Computed values

According to r²SCANh, tetragonal HfCd8Sn3Ge4P16 [I-4, no. 82] has a volume of 23.8 Å³ per atom.

At the DFT (r2SCAN) level, tetragonal Hf4AlSi [P4/mcc, no. 124] shows a heat of formation of -0.55 eV/atom.

At the DFT (r2SCAN) level, LiNdTi2O6 [Pmc21] shows a ρ of 5.06 g/cm3 and a signed distance to the hull of all other phases (positive above) of 13 meV atom⁻¹.

At the DFT (r2SCAN) level, orthorhombic HfZr7(010) surface [Immm, no. 71] (remark: on the Zr side of (010), next to Zr) shows a final-state energy for H2O dissociation onto adjacent sites (r2SCAN) of -3.33 eV.